Calculated properties

Q: What does r²SCAN+rVV10 give for the reaction F* + H* → HF(g) (recombinative desorption) at neighbouring atoms of two dimers in one row (Si-F and Si-H) on otherwise clean Si(001)-2×1 (2.36 nm² cell) (remark: not checked against measurements)?
A: The overall reaction energy, products separated is 3.01 eV, the ΔE_rxn (adsorbed products, before desorption) is 2.83 eV and the desorption energy of the gas-phase product is 0.18 eV.

Task: estimate the r²SCAN+rVV10 result for a tetragonal P4mm PbTiO3(001) ferroelectric capacitor with Rh(001) electrodes under short-circuit boundary conditions (17 cation planes thick, ending in TiO2, fcc Rh strained to fit the film, abrupt single-domain model, planes counted from the interface that the polarization points away from) (remark: not checked against measurements).
Answer: N(EF) in cation plane 1 0.077 per eV per cation, N(EF) in cation plane 2 0.0070 per eV per cation, N(EF) in cation plane 3 0.0022 per eV per cation, N(EF) in cation plane 4 0.00028 per eV per cation, N(EF) in cation plane 5 9.4e-05 per eV per cation and N(EF) in cation plane 6 1.8e-05 per eV per cation

Task: estimate the transition-state theory on HSE06-D3(BJ)//r²SCAN+rVV10 result for the reaction PCl3 → PCl2* + Cl* (opening one of the surface's Si-Ge bonds) on dimerized (100) face of Si0.5Ge0.5 (2×1 reconstruction, every dimer atom singly Cl-terminated) (cell footprint 1.22 nm², gas pressure set to 10 Pa) (remark: r2SCAN+rVV10 missed its lab check on sticking probabilities; one random arrangement of the alloy).
Answer: activation energy for reaction out of the adsorbed state from the Arrhenius equation at 250 °C 2.14 eV, decadic logarithm of the rate coefficient in s⁻¹ for reaction out of the adsorbed state at 250 °C -8.6, log10 kr (reverse reaction, kr in s⁻¹) at 250 °C 2.4 and log₁₀ of the forward reaction rate per surface site (s⁻¹) at 250 °C, back reaction ignored -17.6

Q: What does HSE06 hybrid DFT give for interstitial O in amorphous In-Ga-O with an In/Ga atomic ratio of 2/1 (remark: a learned potential made the glass; not checked against measurements, and a related check on crystals missed)?
A: The σ of ε(0/-2) over sites is 0.21 eV and the site-to-site standard deviation of the charge transition level ε(0/-2) relative to the VBM is 0.22 eV.

Task: estimate the HISS result for Fe_i in α-quartz SiO2 (spin magnetic moments of 3 and 2 μB in charge states -1 and -2, respectively, metastable in charge state -1) (remark: such values missed their lab check).
Answer: vertical absorption energy for exciting an electron from the defect at charge -2 to the conduction band 2.92 eV and photon energy of vertical emission on hole capture at charge -2, if radiative 6.06 eV

Q: What does rev-vdW-DF2 give for the reaction Cu(dmap)2* → Cu(CH3N(CH3)CH2C(CH3)O)(dmap)* + H* on Al-terminated θ-CuAl2(001) precovered with 21.9 Cu per nm² (1.83 nm² cell, dmap: 1-dimethylamino-2-propoxide) (remark: this method missed its lab check on clean surfaces' barriers; the layer has a lower arrangement that the search missed; the barrier may be far too high, as the path may not begin at the reactant's lowest pose; the surface itself rearranges; the layer rearranges into a lower form than its reference; the layer is metastable)?
A: The transition-state level on the energy profile, with the gas-phase reactant as zero is -2.85 eV.

Q: What does r²SCAN+rVV10 give for a 6-atom manganese nucleus on the clean AlN(10-10) surface (lowest-energy structure lying parallel to the surface)?
A: The minimum Mn-Mn interatomic distance in the cluster is 2.64 Å, the d_min to surface N is 1.99 Å, the Σq_Bader over the cluster atoms is 1.41 e, the net spin magnetisation of the cluster by Hirshfeld partitioning is 17.7 μ_B and the adhesion energy relative to the free cluster frozen in its supported geometry (positive = bound) is 10.22 eV.

Task: estimate the RPBE on rescaled r²SCAN geometries result for a freestanding 1.39-nm-thick (110)-oriented thin film of Cu (Fm-3m) (11 monolayers, 300 K, transport along [1-10]) (remark: not checked against measurements).
Answer: width-normalised Sharvin conductance GSh/W 20.8 G₀/nm, ballistic conductance normalised to cross-sectional area 1.13 ×10¹⁵ S/m², area-normalized ballistic conductance relative to bulk 1.01 and conductivity normalised by its bulk value at the same constant τ 1.01

Task: estimate the HSE06 hybrid DFT result for an interstitial O2 molecule in a-InZnO with In:Zn = 1:2 (at a site beside a void where it rests at charge 0 as a triplet O2 molecule, with O bonded to In at 2.38 Å, and O bonded to In at 2.57 Å) (remark: a learned potential made the glass; not checked against measurements, and a related check on crystals missed; one site in one model).
Answer: effective correlation energy U 0.96 eV

Task: estimate the DFT (PBEsol) result for Pca2₁ HfO2 with 3.12% Ta on cation sites and 1.56% N on anion sites (zero stress, single Hf31TaO63N SQS, homogeneous polarization switching via the tetragonal phase) (remark: not checked against measurements).
Answer: switching barrier Eb 80.8 meV per formula unit, ΔE between final and initial polarization states, E_final − E_initial, with dopants kept on their original sites -0.5 meV per formula unit and ferroelectric polarization Ps along c, half of the total reversal 2P_s 54.4 μC/cm2

Task: estimate the HISS + transition-state theory with a kT/h prefactor result for an As dangling bond (backed by two Ga and one As) near the interface of Al2O3 on As-terminated GaAs(001) (1.6 Å into the GaAs from interface 2, the lower As-terminated (001) face of GaAs against Al2O3, total charge 0, reaction: As-H → bare As + H in a nearby bond) (remark: one path at one site in one model; a route with other bond changes is lower; the bonds that change differ from those named; not checked against measurements).
Answer: common logarithm of the forward rate coefficient in s⁻¹, with zero-point correction, at 125 °C -4.3, common logarithm of the forward rate coefficient in s⁻¹, with zero-point correction, at 400 °C 3.0, decadic logarithm of the ZPVE-corrected rate constant of the reverse reaction in s⁻¹ at 125 °C -10.4 and decadic logarithm of the ZPVE-corrected rate constant of the reverse reaction in s⁻¹ at 400 °C -0.6

Q: What does CCSD(T)//ωB97X-D3(BJ) give for the gas-phase EI fragmentation pathway SbI2 + e⁻ → SbI + I⁺ + 2e⁻ (remark: not checked against measurements)?
A: The reaction threshold energy from thermochemistry at 0 K is 12.18 eV.

Task: estimate the HSE06 (partly with r²SCAN force constants) + T-matrix and Boltzmann transport result for As on Mg's site in MgO (Fm-3m) (charge +3, no free-carrier scattering, 1e20 defects/cm³) (remark: the same calculation in r2SCAN missed its lab check on dopants that give free carriers; the defect's scattering is probably a little low).
Answer: mean phonon-defect scattering rate τ⁻¹ at a frequency of 2 THz 1.2 ns⁻¹, mean phonon-defect scattering rate τ⁻¹ at a frequency of 3 THz 6.6 ns⁻¹, mean phonon-defect scattering rate τ⁻¹ at a frequency of 4 THz 34 ns⁻¹, mean phonon-defect scattering rate τ⁻¹ at a frequency of 6 THz 200 ns⁻¹, mean phonon-defect scattering rate τ⁻¹ at a frequency of 8 THz 140 ns⁻¹ and mean phonon-defect scattering rate τ⁻¹ at a frequency of 12 THz 190 ns⁻¹

Q: What does r2SCAN meta-GGA give for polar Pca2₁ ZrO2 containing Er on 6.25% of cation sites together with compensating O-site vacancies on 1.56% of O sites (relaxed lattice parameters and positions (zero stress), one Zr30Er2O63 SQS, no configurational averaging) (remark: not checked against measurements; 4f levels left out)?
A: The calculated band gap Eg (counting any defect levels) is 3.80 eV.

Task: estimate the r2SCAN meta-GGA result for an In atom (bonded to 5 O; 2.48 Å from the defect) at interstitial H (charge -1; as H on metal; nearest metals In at 1.8 Å, In at 2.5 Å, In at 2.9 Å, Zn at 3.3 Å and Zn at 3.5 Å) in amorphous phase of In-Ga-Zn-O with 4:1:1 cation stoichiometry (remark: such values missed their lab check, which had only other elements; a learned potential made the glass; usually not the lowest form at this charge; includes a lasting rearrangement of the glass).
Answer: indium-115 quadrupolar coupling C_Q 337 MHz and electric-field-gradient (EFG) asymmetry η 0.33

Q: What does ωB97M-V//ωB97X-D3(BJ) give for gaseous IrO⁺ (quintet, cation of: iridium monoxide) (remark: the triplet is spin-contaminated, so the true gap may differ much)?
A: The electronic energy difference (triplet minus quintet) is 0.19 eV.

Q: What does ωB97M-V//ωB97X-D3(BJ) give for the gas-phase dissociation ZrF(NMe2)2⁻ → Zr(NMe2)2 + F⁻ (remark: not checked against measurements; a ground state's spin is unsure; spin-contaminated)?
A: The dissociation energy at 0 K is 3.86 eV.

Task: estimate the rev-vdW-DF2//r²SCAN+rVV10 result for the reaction AlMe3 → C3H8Al* + H* (by C-H scission; AlMe3 = trimethylaluminium) at a full inhibitor layer of butanethiol (bound by BuSH → C4H9S* + ½ H2; 5.7 per nm²), less one molecule per cell, on Ru(0001) (clean surface) (surface cell area 1.57 nm²) (remark: not checked against measurements; from a constrained structure, not a true saddle; the top may be a constrained point on the way into the layer).
Answer: ΔE‡ relative to the separated reactants 0.01 eV and TS energy on the inhibited surface relative to that on the uninhibited surface, each at its best site 1.30 eV

Q: What does HSE06 ΔSCF on r²SCAN+rVV10 geometries give for a surface Hf atom (bonded to 6 O, and to I of the adsorbate; 1.6 Å below the adsorbate-free surface's top heavy atom) beside intact adsorbed EtI on surface-hydroxylated m-HfO2(-111) (2.3 OH_t and 2.3 OH_br per nm²) (adsorbed at an areal density of 0.76/nm²) (remark: its lab check passed, but had no case like this; its calibration, in a metal, may not carry over; less sure for a transition metal in a compound)?
A: The BE(Hf 4f7/2) relative to E_vac of the surface prior to adsorption (single-line experimental calibration) is 21.56 eV.

Task: estimate the PBE0-D3(BJ) result for the gas-phase reaction MoOF4 → MoOF3 + F.
Answer: BDE_298 419.2 kJ/mol and reaction entropy at 298 K and 1 bar 173 J/(mol K)

Q: What does r²SCAN+rVV10 give for the reaction Hf-O + HCl → Hf-Cl + H-O of one molecule with one Hf-O bond in amorphous-phase HfSiO4 (single representative site, r(Hf–O) = 2.16 Å, 7 O on the attacked Hf, 1 Si + 2 Hf on the leaving O, angles to the bond 91°/137°) (remark: not checked against measurements; a learned potential made the glass; the search is unsure in glasses with a metal)?
A: The E(pre-reaction complex) − E(empty glass) − E(free molecule) is -0.01 eV.

Q: What does r2SCAN meta-GGA give for Co_Zr in ZrN (Fm-3m) (remark: not checked against measurements)?
A: The defect formation energy of dissolved Co, chemical potentials fixed by bulk Co and bulk Zr is 3.49 eV.

Task: estimate the optB88-vdW//rev-vdW-DF2 result for ring-C6 adsorbed on Rh(111) (ring-C6: a ring of bare carbon atoms) (remark: the same calculation in rev-vdW-DF2 missed its lab check).
Answer: E_f (vs. CH4(g), H2(g)) 10.61 eV

Task: estimate the r²SCAN+rVV10 result for the reaction Si-O + NH3 → Si-NH2 + H-O of one molecule with one Si-O bond in SiOₓ (amorphous, x = 1.75, cell formula Si40O70) (at one 1.63 Å bond picked for a low product, with the attacked Si bonded to 4 O, and the leaving O to 2 Si at an angle of 139° to the bond, with the molecule beside it, before it reacts) (remark: the glass is a bond-switching model).
Answer: leaving-group distance d(Si–O_lg) at the attacked Si 1.63 Å, r(Si_attacked–N_molecule) 4.43 Å, distance d(N–H) between the molecule's N and the H being transferred 1.02 Å and distance between the leaving-group oxygen and the transferring hydrogen 3.12 Å

Q: What does LAK ΔSCF on r²SCAN geometries give for a Zn atom (neighbours O at 1.91, 1.99, 1.99 and 2.03 Å; nearest metal Zn at 2.78 Å; 2.46 Å from the defect) at interstitial H (charge +1; as a hydroxyl; nearest metals Zn at 2.5 Å, Zn at 2.5 Å, Zn at 2.5 Å, Zn at 2.9 Å and Ga at 2.9 Å) in non-crystalline Ga-Zn oxide of metal composition Ga:Zn = 1:2 (remark: not checked against measurements; a learned potential made the glass; without the cell's charged background, about 0.2 eV higher per unit of positive charge)?
A: The XPS chemical shift ΔEb of the Zn 2p level relative to its mean in the defect-free film is 0.81 eV.

Q: What does DFT (PBEsol) give for pseudomorphic Ta on Mo(110) (remark: the same calculation in r2SCAN+rVV10 missed its lab check on wetting)?
A: The layer 1 addition energy per atom, relative to the equilibrium bulk metal (negative: wets) is -0.26 eV, the formation energy per atom of monolayer 2 relative to the unstrained bulk metal is -0.04 eV, the formation energy per atom of monolayer 3 relative to the unstrained bulk metal is 0.07 eV, the Δγ for the first monolayer, bulk-metal reference is -0.61 J m⁻², the monolayer binding energy per adatom, relative to atoms in vacuum, for the first ML (> 0 if bound) is 9.20 eV and the energy change per atom on swapping the first monolayer with the substrate's outermost layer is 0.00 eV.

Q: What does r²SCAN+rVV10 on rev-vdW-DF2 geometries give for an ordered monolayer of the phosphonic acid C18H39O3P (R-PO(OH)2 → RPO3H* + H*, R = octadecyl, H* on a surface anion) on clean Cu2O(111) surface (areal density 3.23 nm⁻², 1-molecule supercell) (remark: not checked against measurements; a non-stoichiometric surface may be more stable; includes a rearrangement of the surface)?
A: The reaction energy per molecule relative to the uncoated surface and gas-phase molecules (negative = favorable) is -3.67 eV.

Q: What does transition-state theory on r²SCAN+rVV10 give for the reaction O-H* + MoO2(acac)2 → O-MoO(OH)(acac)2* (MoO2(acac)2 = bis(acetylacetonato)dioxomolybdenum) on a-WO3 with 4.1 OH/nm² (W native oxide model) (cell footprint 1.46 nm², gas pressure set to 10 Pa) (remark: this method missed its lab check on sticking probabilities; a lower path may exist; one patch of a glass that a learned potential made; with estimated vibrations)?
A: The log10(ν / s⁻¹) of the reaction out of the adsorbed state at 250 °C is 11.1 and the decadic logarithm of the rate coefficient in s⁻¹ for reaction out of the adsorbed state at 250 °C is 3.4.

Q: What does ωB97X-D3(BJ) give for gaseous AlI3⁻ (doublet, anion of: aluminium triiodide)?
A: The Al–I interatomic distance (central atom to ligand) is 2.567 Å, the minimum bond angle θ(I–Al–I) is 107 ° and the largest angle subtended at Al by two I atoms is 108 °.

Task: estimate the r2SCAN meta-GGA result for N trapped at a vacancy in Zr (P63/mmc) (N next to 5 Zr).
Answer: minimum N-Zr distance 2.19 Å, N distance to the closest unrelaxed Zr site (occupied sites only) 2.17 Å and separation between the nitrogen atom and the closest vacant zirconium lattice site 2.4 Å

Task: estimate the r²SCAN+rVV10 result for SiPh(OMe)3 adsorbed on amorphous Si3N4 with 4.3 NH2 and 4.3 NH per nm² (adsorbed without dissociation, 0.43/nm²) (remark: one small patch, and a learned potential made the glass; the surface is metastable, as it has a lower form).
Answer: d_min(H···O) for N-H···O hydrogen bonds donated by the surface 2.10 Å and largest-magnitude change in Si-O bond length on adsorption (signed) 0.012 Å

Task: estimate the ωB97M-V//r²SCAN+rVV10 with a CCSD(T) cluster correction result for the reaction BCl3(g) + H* → BCl2* + HCl(g) (exchange with a surface group; the two bonds swap partners) at a surface Ge atom on H-covered Ge(001)-2×1 (2.56 nm² supercell) (remark: not checked against measurements).
Answer: barrier height referenced to the adsorbed state 1.50 eV, ΔETS with reactants at infinite separation as reference 1.26 eV, reverse activation energy from the adsorbed products 1.05 eV and overall activation energy, largest rise from any state to a later one, with desorption included 1.50 eV